Calculated properties

monoclinic RbAmPS4 in P2_1/m, monoclinic
functional: r²SCAN+rVV10
electron mass parallel to the b-axis: 0.53 m₀
[10−1]-direction electron mass: 0.80 m₀
electron effective mass at 23° from [101]: 1.1 m₀

orthorhombic Ag-In-Sn compound Ag3In2Sn in Cmcm, orthorhombic
functional: r2SCAN
avg. Bader charge (Ag): -0.30 e
avg. Bader charge (In): 0.35 e
avg. Bader charge (Sn): 0.20 e

monoclinic Sc4AsTe2Se in P2/m, monoclinic
functional: r2SCAN
N(EF): 0.49 per eV per atom

monoclinic Y6Ge2Se3S in C2/m, monoclinic
functional: r2SCAN
interband ε2 averaged over 800–2500 nm: 3.7

trigonal EuPa2O6 (europium protactinium oxide) in P-3m1, trigonal
functional: HSE06
calculated VBM–CBM gap: 0.3 eV

orthorhombic Ba(OH)F in Pmn2_1, orthorhombic
functional: r2SCAN
formation energy from the elements: -2.7 eV atom⁻¹

Ca4AuGa in C2/c
functional: r2SCAN
volume per atom: 31 Å³/atom

monoclinic CrSbF10 in P2_1/c, monoclinic
functional: HSE06
maximum absolute local magnetic moment on Cr (atomic-sphere integration): 0.82 Bohr magnetons